PBE predicts that LaGaAl2O6 [R3, No. 146] has a bulk elastic modulus of 173 GPa. PBE predicts that a two-dimensional (2D) nanosheet of Bi2Se2Te (ε_biax = +0.75% in plane) has a VBM depth below vacuum of 6.0 eV.